Calculated properties

At the r2SCAN meta-GGA level, Li2B4O7 (I4_1cd) shows a net moment of 0.00 μB/atom.

According to r2SCAN meta-GGA, Pd2Cu5Be5 (P4/mmm) has an energy of formation of -0.23 eV/atom.

At the Boltzmann equation in the hybrid HSE06 level, cristobalite-type BAsO4 (I-4) (temperature: 300) shows a mean lattice thermal conductivity in HSE06 at 300 K of 42.5 W/(m K), a lattice thermal conductivity in its worst direction at 300 K by the Boltzmann equation in HSE06 of 35.67 W/(m K), a ratio of the best direction's lattice thermal conductivity to the worst's at 300 K by the Boltzmann equation in HSE06 of 1.29, a mean width of the phonons, as a share of their frequency, at 300 K by the Boltzmann equation in HSE06 of 0.76 % and a share of the lattice thermal conductivity that is tunnelling between modes at 300 K by the Boltzmann equation in HSE06 of 0.25 %.

At the HSE06, on the structure from r2SCAN+U level, MnTiSiO5 (P-1) shows an electronic permittivity of 3.96.

At the HSE06 hybrid DFT level, Na3Ba2NbP4 (P-3m1) shows a net moment of 0.00 μB/atom.

According to r2SCAN meta-GGA, HgAs2 (Pna2_1) (temperature: 300) has a lattice thermal conductivity along c at 300 K by the Boltzmann equation in r2SCAN of 0.97 W/(m K).

At the r2SCAN+rVV10 level, K2Ag2ThSe4 (C2/m) shows a density of 5.71 g/cm³, an energy above competing phases of -14 meV/atom and a cohesive energy of 4.10 eV/atom.

At the HSE06 hybrid DFT level, InGa3N4 (Cm) shows a lattice thermal conductivity in its best direction at 300 K by the Boltzmann equation in HSE06 of 99.20 W/(m K).

According to the Bethe-Salpeter equation for an X-ray absorption spectrum (on r2SCAN's bands), (NO2)MoOF5 (Cm) has a cross-section at the first peak of the N K edge by the Bethe-Salpeter equation of 15.37 Mb.

At the Meep, on r2SCAN level, WRe3O (P-3m1) shows a wire-grid extinction ratio at 365 nm of 50.0 dB and a wire-grid transmittance at 365 nm of 60 %.

At the r2SCAN meta-GGA level, Co9Al7 (Pm-3m) shows a density of 6.55 g/cm³, an energy above competing phases of 33 meV/atom, a cohesive energy of 4.67 eV/atom and a states at Fermi level of 0.36 per eV per atom.

According to r2SCAN meta-GGA, Ra4Re6O19 (I23) has a shear modulus of 51 GPa and a Young's modulus of 137 GPa.

At the r2SCAN+U level, Na6Cu3Ti2GeO12 (Pc) (remark: the magnetic order is undecided) shows a net moment of 0.12 μB/atom.

At the HSE06 hybrid DFT level, Sr3Ru2Sb4O18 (P-31m) shows a calculated band gap of 2.48 eV.

At the r2SCAN meta-GGA level, PdPt2 (P6_3/mmc) shows a bulk modulus of 242 GPa.

At the r2SCAN meta-GGA level, Th3P4-type Ti3N4 shows a volume of 9.1 Å³/atom.